Calculated properties

TiI4/SiHCl3/H2 thermal ALD of TiSi2 on Si-terminated C49-TiSi2(021) (a < c < b setting) (doses: 10 Pa for 2 s then 100 Pa for 10 s then 100 Pa for 10 s, with 5 s purges) was studied in a mean-field microkinetic model on rev-vdW-DF2 (worse than guessing on published processes) (remark: this model missed its lab check; some by-products' volatility is assumed; saturation is unsure, as dense layers rebuild the surface; no growth of TiSi2, with solid TiCl3 favoured; that may be false, as this functional puts deposition too far uphill), where its net Si deposition per ALD cycle at 100 °C equals 0.00 atoms/nm² and its net Ti deposition per ALD cycle at 100 °C equals 0.00 atoms/nm².
AB-type thermal ALD of TiSi (A = TiBr4, B = SiH2I2) on Si-terminated TiSi(210) (lattice constants b < c < a) (doses: 10 Pa for 2 s then 100 Pa for 10 s, with 5 s purges) was studied in a mean-field microkinetic model on RPBE//rev-vdW-DF2 (worse than guessing on published processes) (remark: this model missed its lab check; some by-products' volatility is assumed; no growth of TiSi; that may be false, as this functional puts deposition too far uphill), where its net Si deposition per ALD cycle at 100 °C equals 0.00 atoms/nm², its net Ti deposition per ALD cycle at 100 °C equals 0.00 atoms/nm², its net Si deposition per ALD cycle at 200 °C equals 0.00 atoms/nm², its net Ti deposition per ALD cycle at 200 °C equals 0.00 atoms/nm², its net Si deposition per ALD cycle at 300 °C equals 0.00 atoms/nm² and its net Ti deposition per ALD cycle at 300 °C equals 0.00 atoms/nm².